Computed values

1. Sr(111) on Ta3N5(110) (pseudobrookite structure): r2SCAN+rVV10 with HSE06 band edges n-type Schottky barrier height 0.17 eV
2. tetragonal HgI2(001)/tetragonal InGaSb2(001) [zincblende (100)] interface: r2SCAN+rVV10 with HSE06 band edges valence band offset ΔE_v (positive if lower in InGaSb2) -1.92 eV, conduction band offset ΔE_c (positive if lower in InGaSb2) -0.26 eV
3. a-Sc0.8Si0.2O0.97N0.42/GaN stack: r2SCAN with hybrid band edges (remark: a learned potential made the glass) valence band discontinuity (barrier for holes) 0.048 eV
4. orthorhombic Cu2SnTe3(101) deposited on cubic ThN(111): r2SCAN+rVV10 work of separation W_sep 2.15 J m⁻², shortest interatomic distance across the interface 2.91 Å, contact potential across the interface 0.63 eV
5. a-Hf0.6La0.4O1.8/Ge stack: dielectric-dependent PBE0 (remark: a learned potential made the glass; this method failed its lab check) calculated E_g (insulator) 5.835 eV
6. Be in place of Ga at the interface of Al(001) on GaAs(001), ending in As, 1.56×10¹⁴ per cm²: DFT-HSE06 (remark: an idealized interface; the same calculation in r2SCAN failed its lab check on Si and Ge) change in the conduction-band Schottky barrier with dopant segregation (doped − undoped) 0.53 eV
7. cubic GaN(110)/zircon-type HfSiO4(101) interface: r2SCAN+rVV10 with HSE06 band edges valence band offset ΔE_v (positive if lower in HfSiO4) 2.19 eV, conduction band offset ΔE_c (positive if lower in HfSiO4) -2.10 eV
8. orthorhombic YGe(001) deposited on tetragonal TiGa3(001): r2SCAN+rVV10 work of separation W_sep 2.04 J m⁻², shortest interatomic distance across the interface 2.63 Å, contact potential across the interface -1.10 eV